formula  case  functional  remark  core-level In 3d binding-energy shift (relative to its element's mean in the defect-free film) [eV]
amorphous indium gallium oxide with an atomic In:Ga ratio of 1:2  In atom (with a share of the trapped electrons; neighbours O at 2.10, 2.10 and 2.17 Å; nearest metal Ga at 2.50 Å; 4.76 Å from the defect) at interstitial H (charge -1; as a hydroxyl; nearest metals Ga at 2.3 Å, Ga at 2.4 Å, Ga at 2.6 Å, Ga at 3.0 Å and In at 3.3 Å)  LAK ΔSCF on r2SCAN geometries  not checked against measurements; a learned potential made the glass; metals trap two of the electrons, and in HSE06 such forms are almost never as stable as charge +1; without the cell's charged background, about 0.2 eV higher per unit of positive charge  -0.13